First-principles data

## P at the Σ5 symmetric tilt grain boundary on the (310) plane with [001] tilt axis in fcc Cu, areal solute density 1/0.81 nm⁻²
RPBE results
remark: the same calculation in r2SCAN missed its lab check
segregation energy at the preferred site with respect to the substitutional position in bulk Cu (negative = exothermic): -0.65 eV

## Cu9Mg2La (P63/mmc, #194), at the r2SCAN equilibrium geometry
r²SCAN + Boltzmann transport with a constant mean free path results
remark: this method missed its lab check; the bands' parts of the mean Hall coefficient nearly cancel, so unequal scattering could change even its sign
single-band carrier concentration at 295 K from the absolute value of the mean RH: 5.02 ×10²² cm⁻³
Hall mobility per nm of mean free path at 295 K: 0.745 cm2/V·s

## In3AlAs4 (P-43m), Co on In's site, an ordered alloy
r²SCAN+rVV10 with HSE06 band edges results
remark: not converged with the cell's size; spin-orbit coupling matters here, and is left out; less sure for a partly filled d or f shell; this method missed its lab check
(0/-) thermodynamic transition level above the valence band edge: 0.22 eV
(0/-) thermodynamic transition level below the conduction band edge: 0.82 eV

## H-terminated Ge(001)-(2×1) under +1.5% biaxial strain, reaction H* + H* → H2(g) (recombinative desorption; both atoms leave one Ge atom) with both atoms from the first of two neighbouring top atoms that aren't dimerised (GeH-H and GeH-H), 2.64 nm² slab cell
rev-vdW-DF2//r²SCAN+rVV10 results
remark: not checked against measurements
ΔE to the non-interacting products (reaction energy): 0.59 eV
reaction energy to the adsorbed products, before desorption: 0.71 eV

## α-cristobalite SiO2(101) surface with 4.9 single silanol groups per nm², C atom (in C2H6InO3; bonded to 3 H and In) of the adsorbed product of the step O-InMe2* + O3 → O-InMe(CH2-OOOH)* (earlier: InMe3 binds at O-H and loses Me as CH4), 0.61 nm⁻² coverage
r²SCAN on r²SCAN+rVV10 geometries results
remark: the product may have lower forms
net Bader charge of the carbon atom in the ground state: -0.36 e
Q_Bader of C (final state, incl. core-hole charge): -1.21 e
gain in QTAIM electron population of the adsorbate due to the core hole (exaggerates the charge transfer): 0.11

## MgO (Fm-3m, #225), recoiling Mg atom, E_PKA = 81 eV, one run, T = 0 K, 184 atoms, CN = 6 (O), initial velocity along [-1 -0.15 0.14], 12° off the PKA→bonded neighbor vector, impact parameter b = 0.4 Å to O 2.0 Å ahead
PBEsol on r²SCAN geometries results
remark: not checked against measurements
max. PE over trajectory frames (perfect lattice taken as zero): 54.84 eV

## W(110) (clean surface), tetrakis(dimethylamido)hafnium adsorbed on a full inhibitor layer of butyl(dimethylamino)dimethylsilane (bound by SiMe2(nBu)(NMe2) → SiC8H20N* + ½ H2; 2.0 per nm²), supercell area 1.48 nm², p_gas = 10 Pa
transition-state theory on r²SCAN+rVV10 results
remark: not checked against measurements; with estimated vibrations
log10(θ) at adsorption-desorption equilibrium for the intact molecule, 250 °C, reactions ignored: -7.3

## gas-phase dissociative electron attachment e⁻ + IMe → C5H7N2 (SMILES [CH2]n1[c-][n+](C)cc1) + H⁻, parent molecule: 1,3-dimethylimidazol-2-ylidene
B2GP-PLYP-D3(BJ)//ωB97X-D3(BJ) results
remark: not checked against measurements
0 K thermochemical limit for the reaction: 3.46 eV

## gas-phase dissociative ionization e⁻ + SiMe2(NiPr2) → SiMe(NiPr2) + CH3⁺ + 2 e⁻
B2GP-PLYP-D3(BJ)//ωB97X-D3(BJ) results
remark: not checked against measurements
0 K thermochemical limit for the reaction: 11.79 eV

## interfacial O in the Cu(111)/N-TaN(0001) coincidence interface (N-terminated TaN, WC structure type), A = 0.66 nm² per solute, coincidence lattice of 4:3 surface meshes, azimuthal rotation 30°, TaN strained by -0.6% and -0.6%
r2SCAN meta-GGA results
remark: not checked against measurements; an idealized interface, with no sites tried inside the TaN
lowest segregation energy, referenced to an interstitial site in bulk Cu (negative values favour segregation): -0.26 eV

## breakup of surface-bound CCHCHCHC into adsorbed CHCHCHC and a C adatom on the aluminum-terminated (110) face of gamma-phase TiAl
optB88-vdW//rev-vdW-DF2 results
remark: not checked against measurements
reaction energy with each species adsorbed separately: 0.15 eV

## a free-standing (-111) film of 6 cation layers cut from monoclinic (P21/c) HfO2, bare, doped with 1 Ce for Hf per 44 Å² cell, dopants in the middle layers
r²SCAN+rVV10 results
remark: not checked against measurements
⟨ECoN⟩ of Ce: 6.7
avg. bond length (Ce): 2.241 Å
mean net atomic charge of Ce from Bader analysis: 2.39 e
mean change of the bond vectors well away from the dopants: 0.01 Å